First-principles data

Within HSE, GeLaRh (I41md, no. 109) is found to have a DOS within ~0.2 eV of EF of 0.433 states/eV per atom.
Mo2PtTi3 (110) (P4/mmm, no. 123) (8.9 Å slab) was studied in r2SCAN+SOC, where its DOS within ~0.2 eV of EF equals 1.029 states/eV per atom.